Computed values

FeMn3Pt4 (P4/mmm) by DFT (r2SCAN) (remark: not the ground state) => formation energy from the elements -0.58 eV atom⁻¹
zinc-blende GeSi, -3.6% uniaxial strain along [001] by DFT-PBEsol => volume per atom 20.9 Å3/atom
CoMnPdV (Pmmm) by PBEsol+DMFT => largest long-lived d-shell local moment in the paramagnetic state 1.950 Bohr magnetons, max. instantaneous d moment 2.700 Bohr magnetons, quasiparticle mass enhancement 1/Z 3.251
O4Sn3Zn (P4mm) by rev-vdW-DF2 => formation energy from the elements -1.36 eV atom⁻¹
MoS2Se4Sn2 (P3m1) by r2SCAN+rVV10 => formation energy from the elements -0.27 eV atom⁻¹
Cu3Se2 (R32), on the lattice of Pd3Se2 by HSEsol => near-Fermi-level density of states (DOS, window half-width ≈ 0.2 eV) 0.776 states/eV per atom
AlBPSb (Pm), -2% biaxial strain in the (001) plane by DFT (r2SCAN) => E(ε) − E(0) 8.445 meV atom⁻¹, half-trace of the in-plane stress tensor (compression negative) -3.112 GPa
AlAs4Ga5N2 (Cm), -3% uniaxial strain along [001] by DFT (r2SCAN) => volume per atom 18.1 Å3/atom
pyrite N2Pt, +1.6% biaxial strain in the (001) plane by PET-MAD-S 1.6 (machine-learned potential) => E(ε) − E(0) 10.57 meV atom⁻¹, half-trace of the in-plane stress tensor (compression negative) 10.95 GPa
O8V2Zn3 (R-3m), -1% biaxial strain in the (0001) plane by DFT (r2SCAN) => volume per atom 10.9 Å3/atom
CdSeTe2Zn2 (P3m1), +0.75% uniaxial strain along [11-20] by hybrid DFT (HSE06) => volume per atom 29.1 Å3/atom
C2H6Zn (P21/c), at 2 GPa by MACE-MPA-0+D3(BJ) (machine-learned potential) (remark: doubtful: it relaxed to a cell whose proportions differ from the given one's by over 8%) => minimum optical phonon frequency ω_min at the Γ point (imaginary modes negative) 37.61 cm-1